DFT results

r²SCAN run on FrEuO2 [P63/mmc] finished: opposite-spin valence band edge below the VBM = 1.22 eV, width of the fully spin-polarized energy window above the CBM = 2.20 eV
r²SCAN run on Cs2KYbF6 [Fm-3m] finished: opposite-spin valence band edge below the VBM = 0.96 eV, width of the fully spin-polarized energy window above the CBM = 4.07 eV
r²SCAN+U+rVV10 run on V3SBr6Cl [Cm] finished: opposite-spin valence band edge below the VBM = 0.58 eV, width of the fully spin-polarized energy window above the CBM = 1.05 eV
r²SCAN run on Ca2AgZnF8 [P-1] finished: opposite-spin valence band edge below the VBM = 0.24 eV, width of the fully spin-polarized energy window above the CBM = 3.43 eV
r²SCAN+U run on MgV4O8 [Cm] finished: opposite-spin valence band edge below the VBM = 2.53 eV, width of the fully spin-polarized energy window above the CBM = 1.34 eV
r²SCAN+U run on MnSn2F11 [C2] finished: opposite-spin valence band edge below the VBM = 0.37 eV, width of the fully spin-polarized energy window above the CBM = 2.13 eV
r²SCAN run on Ba2Eu(AsO4)2 [R-3m] finished: opposite-spin valence band edge below the VBM = 4.71 eV, width of the fully spin-polarized energy window above the CBM = 0.12 eV
r²SCAN+U+rVV10 run on RbBiCuCl6 [C2] finished: opposite-spin valence band edge below the VBM = 0.05 eV, width of the fully spin-polarized energy window above the CBM = 2.96 eV
r²SCAN+U+rVV10 run on VF4 [C2/m] finished: opposite-spin valence band edge below the VBM = 2.02 eV, width of the fully spin-polarized energy window above the CBM = 0.72 eV
r²SCAN+U run on SrFe3Cr9O19 [P63/mmc] finished: opposite-spin valence band edge below the VBM = 1.36 eV, width of the fully spin-polarized energy window above the CBM = 1.69 eV
r²SCAN+U run on Rb2NaNpBr6 [P2_1/c] finished: opposite-spin valence band edge below the VBM = 1.61 eV, width of the fully spin-polarized energy window above the CBM = 0.80 eV
r²SCAN+rVV10 run on AmICl [Pnma] finished: opposite-spin valence band edge below the VBM = 2.64 eV, width of the fully spin-polarized energy window above the CBM = 0.42 eV
r²SCAN+U run on MgFe2(PO4)2 [C2/c] finished: opposite-spin valence band edge below the VBM = 0.20 eV, width of the fully spin-polarized energy window above the CBM = 0.65 eV
r²SCAN+rVV10 run on Cs3Nb2OCl10 [I4/mmm] finished: opposite-spin valence band edge below the VBM = 2.45 eV, width of the fully spin-polarized energy window above the CBM = 0.24 eV
r²SCAN+U run on Sr2NpO4 [Pbam] finished: opposite-spin valence band edge below the VBM = 1.68 eV, width of the fully spin-polarized energy window above the CBM = 0.40 eV
r²SCAN run on KGdP2O7·2H2O [P21/c] finished: opposite-spin valence band edge below the VBM = 0.04 eV, width of the fully spin-polarized energy window above the CBM = 0.61 eV
r²SCAN+U+rVV10 run on MgInTiCl6 [Cc] finished: opposite-spin valence band edge below the VBM = 0.13 eV, width of the fully spin-polarized energy window above the CBM = 0.62 eV
r²SCAN+U run on BaFeNpO5 [C2/c] finished: opposite-spin valence band edge below the VBM = 0.93 eV, width of the fully spin-polarized energy window above the CBM = 0.48 eV
r²SCAN+U run on TlSnVF6 [P1] finished: opposite-spin valence band edge below the VBM = 1.26 eV, width of the fully spin-polarized energy window above the CBM = 1.22 eV
r²SCAN+U+rVV10 run on CuNi5Br12 [C2/m] finished: opposite-spin valence band edge below the VBM = 0.10 eV, width of the fully spin-polarized energy window above the CBM = 1.77 eV
r²SCAN+U run on Rb3K3PuBr8 [R-3m] finished: opposite-spin valence band edge below the VBM = 4.49 eV, width of the fully spin-polarized energy window above the CBM = 0.10 eV
r²SCAN+U run on Sr6BiFe(BO3)6 [R-3] finished: opposite-spin valence band edge below the VBM = 0.04 eV, width of the fully spin-polarized energy window above the CBM = 2.45 eV
r²SCAN run on Na2Cl3F6 [C2/c] finished: opposite-spin valence band edge below the VBM = 0.05 eV, width of the fully spin-polarized energy window above the CBM = 3.12 eV
r²SCAN+U run on MgCoFe2Ti3(PO4)6 [P1] finished: opposite-spin valence band edge below the VBM = 2.27 eV, width of the fully spin-polarized energy window above the CBM = 0.24 eV
r²SCAN+U+rVV10 run on V3BrCl7 [Cm] finished: opposite-spin valence band edge below the VBM = 1.99 eV, width of the fully spin-polarized energy window above the CBM = 1.75 eV
r²SCAN+U run on CsSrTiF6 [Imma] finished: opposite-spin valence band edge below the VBM = 3.89 eV, width of the fully spin-polarized energy window above the CBM = 0.61 eV
r²SCAN+U run on Li2AgCrCl6 [R3] finished: opposite-spin valence band edge below the VBM = 0.07 eV, width of the fully spin-polarized energy window above the CBM = 1.18 eV
r²SCAN+rVV10 run on Rb2Y2PaTe6 [C2/m] finished: opposite-spin valence band edge below the VBM = 0.88 eV, width of the fully spin-polarized energy window above the CBM = 0.10 eV
r²SCAN+rVV10 run on C4H8CuN2O4 [P2_1/c] finished: opposite-spin valence band edge below the VBM = 0.08 eV, width of the fully spin-polarized energy window above the CBM = 0.04 eV
r²SCAN+rVV10 run on CsAuUS3 [Cmcm] finished: opposite-spin valence band edge below the VBM = 0.90 eV, width of the fully spin-polarized energy window above the CBM = 0.89 eV
r²SCAN+U run on MnGaTeO6 [C2/c] finished: opposite-spin valence band edge below the VBM = 0.36 eV, width of the fully spin-polarized energy window above the CBM = 1.91 eV
r²SCAN+U run on Rb2KPuF6 [P2_1/c] finished: opposite-spin valence band edge below the VBM = 4.41 eV, width of the fully spin-polarized energy window above the CBM = 0.29 eV